Calculated properties

With DFT-HSE06, we obtain for a (100) slab of Ga3 Pd1 (space group Cmcm, orthorhombic) (film thickness 6.8 Å) (remark: doubtful: it includes the strain energy of another functional's geometry) an E_surf of 0.88 J m⁻².
With DFT-PBEsol, we obtain for a Mn-on-Ti substitution in In1 Ti2 (space group I4/mmm, tetragonal) (1 of 18 replaced) a unit-cell parameter a of 3.298 Å, a c of 9.753 Å, an average distance from the dopant site to its 14 nearest neighbors of 3.002 Å and a relative change in volume per atom of -1.309 %.
With DFT (LDA), we obtain for a (001) slab of Sb1 Sc2 Se1 (space group Pnma, orthorhombic) (film thickness 20.2 Å) a work function of 2.59 eV.
With BEEF-vdW, we obtain for Lu2 O5 Sr3 Te1 (space group P4/mmm, tetragonal) a volume per atom of 19.7 A^3/atom.
With DFT (LDA), we obtain for a (100) slab of Br2 Cl4 Cs2 Sn1 (space group I4/mmm, tetragonal) (film thickness 15.0 Å) an electron affinity χ of 4.82 eV.
Calculations on Ag2 Ba1 Ca1 Zn2 (space group P-3m1, trigonal) with DFT-PBEsol yield a volume per atom of 24.3 A^3/atom.
Calculations on a 2D form of Ga2 Mg2 S2 Se3 (space group P-3m1, trigonal) (1L) with r²SCAN+rVV10 yield a cleaving energy of 0.25 J m⁻².
With DFT-HSE06, we obtain for a (100) slab of Co1 Pd1 Si1 (space group P4/nmm, tetragonal) (film thickness 7.0 Å) a density of electronic states g(E) within roughly 0.2 eV on either side of the Fermi level of 0.317 states/eV per atom.
With rev-vdW-DF2, we obtain for ZrPt3S2Se6 (space group P3m1) a density of electronic states g(E) within roughly 0.4 eV on either side of the Fermi level of 0.215 states/eV per atom.
Calculations on a neutral Sc-on-La antisite defect in La1 Ni4 Sc1 (space group F-43m, cubic) (supercell of 24 atoms) with DFT-PBEsol yield a density of electronic states g(E) within roughly 0.4 eV on either side of the Fermi level of 0.743 states/eV per atom.
With PBEsol+D3, we obtain for the (0001) surface of BiF3 (space group P-3c1) (10.7 Å film) a calculated VBM–CBM gap of 4.61 eV.
With BEEF-vdW, we obtain for a (110)-oriented film of Ni4 Zn1 (t_film ≈ 12 Å, surface ∥ parent {210}_cubic, outermost Ni → Cu) a work function of 4.67 eV.
With HSEsol, we obtain for a (10-10) film of CaMgAu2 (about 9 Å thick (on the ordered crystal's own axes), with Cu for the outermost Au) a calculated VBM–CBM gap of 0.00 eV.
Calculations on a (311) slab of Ba1 Bi3 (space group Pm-3m, cubic) (film thickness 7.6 Å) with r²SCAN+SOC yield a work function of 3.33 eV.
Calculations on Mn1 Pd6 Rh2 (space group C2/m, monoclinic) with DFT-r2SCAN (remark: not the ground state) yield a density of electronic states g(E) within roughly 0.4 eV on either side of the Fermi level of 1.170 states/eV per atom, a spin polarization near E_F of -2.76 % and a max. atomic spin moment m_s of 4.166 μ_B.
Calculations on a Lu-on-Mg substitution (4-fold site) in magnesium orthosilicate (Mg2SiO4) (space group Cmc21, orthorhombic) (1 of 12 replaced) with DFT-HSE06 (remark: doubtful: it includes the strain energy of another functional's geometry) yield a ΔE_sub of 2.20 eV.
Calculations on a (001) slab of Cu1 Ga1 Mg4 (space group C2/c, monoclinic) (film thickness 9.5 Å) with DFT-HSE06 (remark: doubtful: it includes the strain energy of another functional's geometry) yield an E_surf of 0.86 J m⁻².
With rev-vdW-DF2, we obtain for Al1 La2 Pt1 (space group R3m, rhombohedral) a density of electronic states g(E) within roughly 0.4 eV on either side of the Fermi level of 0.754 states/eV per atom.
With DFT-HSE06, we obtain for a neutral Si vacancy (site 5 of 6) in SnSi6 (space group C2/m) (42-atom cell, Si-rich) (remark: doubtful: it includes the strain energy of another functional's geometry) a formation enthalpy of 4.10 eV.
With rev-vdW-DF2, we obtain for Br1 Cl3 Cu2 (space group Pm, monoclinic) a density of electronic states g(E) within roughly 0.4 eV on either side of the Fermi level of 0.562 states/eV per atom, a spin polarization near E_F of -7.64 % and a max. atomic spin moment m_s of 0.448 μ_B.
With vdW-DF3-opt2, we obtain for a Hg-on-Zn substitution in Ca1 In5 Zn1 (space group P4/mmm, tetragonal) (1 of 4 replaced) (remark: doubtful: it includes the strain energy of another functional's geometry) a ΔE_sub of 0.16 eV.
With DFT-HSE06, we obtain for a (101) slab of Al5 Cu1 Rh4 (space group P4/mmm, tetragonal) (film thickness 11.6 Å) (remark: doubtful: it includes the strain energy of another functional's geometry) an E_surf of 2.64 J m⁻².
Calculations on Mo substituting for Fe (site 1 of 2) in Fe3O4 (space group Cmcm) (1 in 18) with MGGAC (remark: not the ground state; doubtful: the average over energy may be far from the value at the Fermi level itself, and can even change the other way) yield a density of electronic states g(E) within roughly 0.4 eV on either side of the Fermi level of 0.323 states/eV per atom.
Calculations on a (010) slab of B1 In1 N1 P1 (space group Cm, monoclinic) (film thickness 7.5 Å) with vdW-DF2 yield an electron affinity χ of 4.55 eV.